Simulation summary

We ran PBE0 on ZnSiO3 (R3c, no. 161) and found that its bandgap calculated with the PBE0 hybrid functional is 6.58 eV.